UPt (Cmcm), (001) surface, 4.0 Å film by PBEsol+SOC => E_vac − EF 3.86 eV
TaNb2WCo12 (P3m1), Hf substituting for Nb (site 1 of 2), 1 in 6 by BEEF-vdW => DOS near EF (about ±0.4 eV) 1.027 states/eV per atom